{"formula": "CdMg2S4Zn", "sg": "#8", "xc": "PET-OMat-S (machine-learned potential)", "ΔEf [eV/atom]": -1.1}
{"formula": "AlCo2Ni (11-20) surface", "sg": "#160", "case": "film thickness 6.4 Å", "xc": "DFT (PBEsol)", "electron work function [eV]": 4.5}
{"formula": "MoWVSe6", "sg": "Cm", "xc": "vdW-DF-C09", "magnetization M [μ_B/atom]": 0.1}
{"formula": "Mg3S2Se", "sg": "#9", "case": "Se(Mg)× center (site 1 of 3), 48-atom supercell, referenced to the pure elements", "xc": "BLYP", "remark": "doubtful: it includes the strain energy of another functional's geometry", "defect formation energy [eV]": 5.1}